{"formula": "Ba5Nb3O12F", "sg": "P6_3/m, No. 176", "xc": "r²SCAN+rVV10", "E_form [eV atom⁻¹]": -3.26}
{"formula": "Sc3AlO6", "sg": "R-3, No. 148", "case": "(21-34) surface", "xc": "r2SCAN", "electron affinity at the semilocal level [eV]": 1.31, "ionization potential (semilocal DFT) [eV]": 6.29}